First-principles data

Cu₅Sn₂Te₇ (space group C2) by r2SCAN+rVV10 => formation enthalpy -0.16 eV atom⁻¹
shandite Co₃InSnS₂ by r2SCAN => formation enthalpy -0.33 eV atom⁻¹
Zn₀.₁₁₄Hg₀.₈₈₆Se (space group F4̄3m), random alloy by r2SCAN+rVV10 => formation enthalpy -0.29 eV atom⁻¹
TmMoO₄F (space group C2/m) by r2SCAN => formation enthalpy -3.08 eV atom⁻¹
NaTcCl₄ (space group P1̄) by r2SCAN+rVV10 => formation enthalpy -1.36 eV atom⁻¹
Mn₀.₇₆₇Mo₀.₂₃₃B (space group Cmcm), random alloy by r2SCAN => formation enthalpy -0.43 eV atom⁻¹
W0.641Te0.359S2 (space group R3m), random alloy by r2SCAN+rVV10 (remark: The cell didn't keep the structure that is given, since its atoms moved up to 0.9 Å from their sites, so its values are those of a distorted form) => formation enthalpy -0.34 eV atom⁻¹
Ni₂CoSe₄ (space group C2/m) by r2SCAN => formation enthalpy -0.31 eV atom⁻¹
CaRu₂As₂ (space group I4/mmm) by r2SCAN => formation enthalpy -0.74 eV atom⁻¹
Ni0.25Zn0.75WO4 (space group P2/c), random alloy by r2SCAN+U => formation enthalpy -2.05 eV atom⁻¹
AgTa2F12 (space group P-1) by r2SCAN+rVV10 => formation enthalpy -3.07 eV atom⁻¹
ordered ZnTe₀.₇₅Se₀.₂₅ (space group P4̄3m) by r2SCAN+rVV10 => formation enthalpy -0.59 eV atom⁻¹
Li0.5Ag0.5TaO3 (space group R3c), random alloy by r2SCAN => formation enthalpy -2.56 eV atom⁻¹
TiV3O9 (space group Cc) by r2SCAN+U => formation enthalpy -2.53 eV atom⁻¹
Ti0.95Zr0.05O2 (space group Pbca), random alloy by r2SCAN => formation enthalpy -3.33 eV atom⁻¹
Zr₅Ge₁.₅Ir₁.₅ (space group P6₃/mcm), random alloy by r2SCAN => formation enthalpy -0.78 eV atom⁻¹
CuS₂ (space group Pnnm) by r2SCAN => formation enthalpy -0.19 eV atom⁻¹
scheelite-type CaMoO₄ by r2SCAN => formation enthalpy -2.75 eV atom⁻¹ [lab value: formation enthalpy -369.5 kcal/mol, or -2.671 eV/atom (298 K)]
stannite-type Cu₂ZnGeS₄ by r2SCAN => formation enthalpy -0.56 eV atom⁻¹
Cd0.25Zn0.75Se (space group P63mc), random alloy by r2SCAN+rVV10 => formation enthalpy -0.79 eV atom⁻¹
BiIn₂S₄ (space group P4/nnc) by r2SCAN+rVV10 => formation enthalpy -0.62 eV atom⁻¹
Co2MnGe0.5Ga0.5 (space group Fm-3m), random alloy by r2SCAN => formation enthalpy -0.26 eV atom⁻¹